Computed values

Y₄GeSe₃ [I4/mmm, tetragonal] by DFT-PBEsol → shear modulus 50 GPa, Young's modulus E 124 GPa
HfIrSn [P6̄2m, hexagonal] by DFT (r2SCAN) → shear modulus 72 GPa, Young's modulus E 190 GPa